Computed values

1. thallous carbonate (space group C2/m, no. 12), electrons: r2SCAN+SOC thermopower at 900 K for a doping level of 1e+18 cm⁻³ -667 μV/K, thermopower at 900 K for a doping level of 1e+19 cm⁻³ -470 μV/K, thermopower at 900 K for a doping level of 1e+20 cm⁻³ -278 μV/K, thermopower at 900 K for a doping level of 1e+21 cm⁻³ -124 μV/K
2. ZnGeAsP (space group R3m, no. 160), holes: r2SCAN+SOC (remark: The undoped crystal's own electrons and holes change the coefficient by 10 μV/K or more up to 10²⁰ per cm³ at 300 K, up to 10²⁰ at 600 K and up to 10²⁰ at 900 K, and the second set's often at heavier doping and lower temperature too. Those values, of which some even have their sign reversed, hang on the overlap, and on giving electrons and holes the same relaxation time. r2SCAN can close a real gap. HSE06 gives these bands a gap of 0.04 eV) thermopower at 900 K for a doping level of 1e+18 cm⁻³ -71 μV/K, thermopower at 900 K for a doping level of 1e+19 cm⁻³ -66 μV/K, thermopower at 900 K for a doping level of 1e+20 cm⁻³ -5 μV/K, thermopower at 900 K for a doping level of 1e+21 cm⁻³ 84 μV/K
3. YTiO$_{3}$F (space group C2/m, no. 12), electrons: r2SCAN+SOC (remark: The electrons are so heavy that they may hop rather than move in bands, which the calculation assumes) thermopower at 900 K for a doping level of 1e+18 cm⁻³ -799 μV/K, thermopower at 900 K for a doping level of 1e+19 cm⁻³ -601 μV/K, thermopower at 900 K for a doping level of 1e+20 cm⁻³ -402 μV/K, thermopower at 900 K for a doping level of 1e+21 cm⁻³ -200 μV/K
4. BaCu2Se2 (space group I4/mmm), holes: HSE06+SOC thermopower at 900 K for a doping level of 1e+18 cm⁻³ 671 μV/K, thermopower at 900 K for a doping level of 1e+19 cm⁻³ 492 μV/K, thermopower at 900 K for a doping level of 1e+20 cm⁻³ 307 μV/K, thermopower at 900 K for a doping level of 1e+21 cm⁻³ 170 μV/K
5. aluminum oxide chloride (space group Pmmn, no. 59), holes: r2SCAN+SOC thermopower at 900 K for a doping level of 1e+18 cm⁻³ 824 μV/K, thermopower at 900 K for a doping level of 1e+19 cm⁻³ 626 μV/K, thermopower at 900 K for a doping level of 1e+20 cm⁻³ 429 μV/K, thermopower at 900 K for a doping level of 1e+21 cm⁻³ 239 μV/K
6. TlAgSe (space group Pnma, no. 62), holes: r2SCAN+SOC (remark: The undoped crystal's own electrons and holes change the coefficient by 10 μV/K or more up to 10¹⁸ per cm³ at 600 K and up to 10¹⁹ at 900 K, and the second set's often at heavier doping and lower temperature too. Those values, of which some even have their sign reversed, hang on the gap, and on giving electrons and holes the same relaxation time. r2SCAN usually makes a gap too narrow. HSE06 gives these bands a gap of 0.99 eV) thermopower at 900 K for a doping level of 1e+18 cm⁻³ -16 μV/K, thermopower at 900 K for a doping level of 1e+19 cm⁻³ 485 μV/K, thermopower at 900 K for a doping level of 1e+20 cm⁻³ 341 μV/K, thermopower at 900 K for a doping level of 1e+21 cm⁻³ 162 μV/K
7. LiBa$_{2}$GaS$_{4}$ (space group P2$_{1}$/m, no. 11), holes: r2SCAN+SOC thermopower at 900 K for a doping level of 1e+18 cm⁻³ 685 μV/K, thermopower at 900 K for a doping level of 1e+19 cm⁻³ 487 μV/K, thermopower at 900 K for a doping level of 1e+20 cm⁻³ 291 μV/K, thermopower at 900 K for a doping level of 1e+21 cm⁻³ 113 μV/K
8. Ag3Ga3SiSe8 (space group P-4), holes: HSE06+SOC thermopower at 900 K for a doping level of 1e+18 cm⁻³ 720 μV/K, thermopower at 900 K for a doping level of 1e+19 cm⁻³ 522 μV/K, thermopower at 900 K for a doping level of 1e+20 cm⁻³ 324 μV/K, thermopower at 900 K for a doping level of 1e+21 cm⁻³ 132 μV/K
9. CaGaSbO$_{5}$ (space group C2/c, no. 15), holes: HSE06+SOC thermopower at 900 K for a doping level of 1e+18 cm⁻³ 801 μV/K, thermopower at 900 K for a doping level of 1e+19 cm⁻³ 603 μV/K, thermopower at 900 K for a doping level of 1e+20 cm⁻³ 405 μV/K, thermopower at 900 K for a doping level of 1e+21 cm⁻³ 208 μV/K
10. KH$_{3}$F$_{4}$ (space group R$\bar{3}$c, no. 167), holes: r2SCAN+SOC (remark: The holes are so heavy that they may hop rather than move in bands, which the calculation assumes) thermopower at 900 K for a doping level of 1e+18 cm⁻³ 966 μV/K, thermopower at 900 K for a doping level of 1e+19 cm⁻³ 768 μV/K, thermopower at 900 K for a doping level of 1e+20 cm⁻³ 570 μV/K, thermopower at 900 K for a doping level of 1e+21 cm⁻³ 371 μV/K
11. AgZnAsS3 (space group Cc), holes: HSE06+SOC thermopower at 900 K for a doping level of 1e+18 cm⁻³ 743 μV/K, thermopower at 900 K for a doping level of 1e+19 cm⁻³ 544 μV/K, thermopower at 900 K for a doping level of 1e+20 cm⁻³ 347 μV/K, thermopower at 900 K for a doping level of 1e+21 cm⁻³ 159 μV/K
12. K4CaU3O12 (space group Im-3m), holes: r2SCAN+SOC thermopower at 900 K for a doping level of 1e+18 cm⁻³ 749 μV/K, thermopower at 900 K for a doping level of 1e+19 cm⁻³ 551 μV/K, thermopower at 900 K for a doping level of 1e+20 cm⁻³ 353 μV/K, thermopower at 900 K for a doping level of 1e+21 cm⁻³ 159 μV/K
13. trigonal dilithium hexafluorozirconate, holes: HSE06+SOC (remark: The holes are so heavy that they may hop rather than move in bands, which the calculation assumes) thermopower at 900 K for a doping level of 1e+18 cm⁻³ 982 μV/K, thermopower at 900 K for a doping level of 1e+19 cm⁻³ 784 μV/K, thermopower at 900 K for a doping level of 1e+20 cm⁻³ 586 μV/K, thermopower at 900 K for a doping level of 1e+21 cm⁻³ 387 μV/K
14. BaGa$_{4}$O$_{7}$ (space group P6$_{3}$/m, no. 176), holes: HSE06+SOC thermopower at 900 K for a doping level of 1e+18 cm⁻³ 862 μV/K, thermopower at 900 K for a doping level of 1e+19 cm⁻³ 664 μV/K, thermopower at 900 K for a doping level of 1e+20 cm⁻³ 466 μV/K, thermopower at 900 K for a doping level of 1e+21 cm⁻³ 269 μV/K
15. ordered BeSn$_{0.5}$Si$_{0.5}$P$_{2}$ (space group I$\bar{4}$, no. 82), holes: HSE06+SOC thermopower at 900 K for a doping level of 1e+18 cm⁻³ 647 μV/K, thermopower at 900 K for a doping level of 1e+19 cm⁻³ 450 μV/K, thermopower at 900 K for a doping level of 1e+20 cm⁻³ 262 μV/K, thermopower at 900 K for a doping level of 1e+21 cm⁻³ 117 μV/K
16. Ca$_{3}$AlAs$_{3}$ (space group Pnma, no. 62), holes: r2SCAN+SOC (remark: The undoped crystal's own electrons and holes change the coefficient by 10 μV/K or more up to 10¹⁸ per cm³ at 900 K, and the second set's often at heavier doping and lower temperature too. Those values hang on the gap, and on giving electrons and holes the same relaxation time. r2SCAN usually makes a gap too narrow. HSE06 gives these bands a gap of 1.26 eV) thermopower at 900 K for a doping level of 1e+18 cm⁻³ 561 μV/K, thermopower at 900 K for a doping level of 1e+19 cm⁻³ 440 μV/K, thermopower at 900 K for a doping level of 1e+20 cm⁻³ 253 μV/K, thermopower at 900 K for a doping level of 1e+21 cm⁻³ 113 μV/K